G0W0@ωB97X-D3(BJ)//ωB97X-D3(BJ) predicts that gaseous W(CO)4(thf) (name: tetracarbonyl(tetrahydrofuran)tungsten) (remark: not checked against measurements) has a binding energy of occupied level 1 counted down from the HOMO, degenerate levels counted once of 7.1 eV, a binding energy of occupied level 2 counted down from the HOMO, degenerate levels counted once of 7.4 eV, a binding energy of occupied level 3 counted down from the HOMO, degenerate levels counted once of 12.0 eV, a binding energy of occupied level 4 counted down from the HOMO, degenerate levels counted once of 13.0 eV, a binding energy of occupied level 5 counted down from the HOMO, degenerate levels counted once of 13.4 eV and a binding energy of occupied level 6 counted down from the HOMO, degenerate levels counted once of 13.6 eV.

G0W0@ωB97X-D3(BJ)//ωB97X-D3(BJ) gives gaseous Co(NH2)(chd) (name: amido(1,3-cyclohexadiene)cobalt) (remark: not checked against measurements; a ground state's spin is unsure) a binding energy of occupied level 1 counted down from the HOMO, degenerate levels counted once of 7.1 eV, a binding energy of occupied level 2 counted down from the HOMO, degenerate levels counted once of 7.2 eV, a binding energy of occupied level 3 counted down from the HOMO, degenerate levels counted once of 7.6 eV, a binding energy of occupied level 4 counted down from the HOMO, degenerate levels counted once of 8.0 eV, a binding energy of occupied level 5 counted down from the HOMO, degenerate levels counted once of 8.1 eV and a binding energy of occupied level 6 counted down from the HOMO, degenerate levels counted once of 8.6 eV.

G0W0@ωB97X-D3(BJ)//ωB97X-D3(BJ) gives gaseous Ru(tBu-dad) (name: (1,4-di-tert-butyl-1,4-diazabutadiene)ruthenium) (remark: not checked against measurements; a ground state's spin is unsure) a binding energy of occupied level 1 counted down from the HOMO, degenerate levels counted once of 5.4 eV, a binding energy of occupied level 2 counted down from the HOMO, degenerate levels counted once of 6.0 eV, a binding energy of occupied level 3 counted down from the HOMO, degenerate levels counted once of 6.3 eV, a binding energy of occupied level 4 counted down from the HOMO, degenerate levels counted once of 6.6 eV, a binding energy of occupied level 5 counted down from the HOMO, degenerate levels counted once of 7.0 eV and a binding energy of occupied level 6 counted down from the HOMO, degenerate levels counted once of 7.7 eV.

G0W0@ωB97X-D3(BJ)//ωB97X-D3(BJ) predicts that gaseous PH2Cl (name: chlorophosphine) has a binding energy of occupied level 1 counted down from the HOMO, degenerate levels counted once of 10.3 eV, a binding energy of occupied level 2 counted down from the HOMO, degenerate levels counted once of 11.8 eV, a binding energy of occupied level 3 counted down from the HOMO, degenerate levels counted once of 12.8 eV, a binding energy of occupied level 4 counted down from the HOMO, degenerate levels counted once of 14.5 eV and a binding energy of occupied level 5 counted down from the HOMO, degenerate levels counted once of 14.8 eV.